DFT results

Q: What does DFT (r2SCAN) give for a neutral vacancy on the Zn sublattice (VZn) in Pt$_{5}$Pd$_{2}$Zn (C2/m) (32 atoms/cell)?
A: The density of states within about 0.4 eV of the Fermi level is 0.992 states/eV per atom.

Q: What does hybrid DFT (HSE06) give for a substitutional P impurity at the S site (PS) (site 1 of 3) in BeLa$_{3}$LuS$_{7}$ (P6$_{3}$) (on 1 of 14 sublattice sites)?
A: The calculated widest gap near the Fermi level is 1.458 eV, the calculated gap between filled and empty levels is 0.000 eV and the largest spin moment on one atom is 0.332 μB.